DFT results

SiMe3(OEt) adsorbed on Si(100)-(2×1), with one H on each dimer atom, molecularly adsorbed at 0.85 per nm²
functional: r2SCAN+rVV10 in VASP
remark: not checked against measurements
adsorption energy E_ads (negative = exothermic): -0.41 eV